We ran r²SCAN+rVV10 on CrIr$_2$Rh (space group I-4m2) and found that its net moment is 0.45 μB/atom.

When Fe$_2$GaMn (space group Fm-3m) is calculated with DFT (LDA) (remark: not the ground state), the net moment is 0.53 μB/atom.

When Ni2Ge3O8 (space group C2/m) is calculated with DFT (r2SCAN), the net moment is 0.31 μB/atom.

When fluorite-type H$_2$Np(111) (8.9-Å-thick slab) is calculated with DFT (r2SCAN) (remark: not the ground state), the net moment is 1.32 μB/atom.

We ran v2-sregTM on Co$_3$Ir$_5$Rh (space group Imm2) and found that its net moment is 0.46 μB/atom.

We ran r²SCAN+rVV10 on MnO$_6$PbTe (space group P312) (remark: not the ground state) and found that its net moment is 0.33 μB/atom.

When CaO$_8$V$_3$(110) (space group C2/m) (14.0-Å-thick slab) is calculated with DFT (r2SCAN), the net moment is 0.08 μB/atom.

When AgBr$_6$MnSnTl (space group R3) is calculated with DFT (LDA), the net moment is 0.50 μB/atom.